{"formula": "orthorhombic Li2MgRb2Se4Zn", "sg": "#21", "xc": "DFT-HSE06", "remark": "doubtful: it includes the strain energy of another functional's geometry", "energy of mixing from RbLiZnSe2 and RbLiMgSe2 in the I-4m2 structure [meV/atom]": 2.407}